Within ωB97X-D3(BJ), gaseous SeCl⁻ (singlet, anion of: selenium monochloride) is found to have a Se–Cl distance of 2.240 angstrom.

gaseous SeCl(NH2)⁺ (doublet, cation of: amidochloroselenium) was studied in ωB97X-D3(BJ), where its Se–Cl distance equals 2.078 angstrom, its Se–N distance equals 1.749 angstrom and its Cl–Se–N valence angle equals 99 °.